Simulation summary

Compound & Space group & Functional & Result \\
\hline
half-Heusler PtTiGe & - & PBEsol+DMFT & largest persistent d-electron local moment in the paramagnet 0.017 μ_B; largest instantaneous d-shell moment m$_{inst}$ 1.574 μ_B \\
HfYGe & P4/nmm & vdW-DF3-opt2 & mean atomic volume 22.3 Å^3/atom \\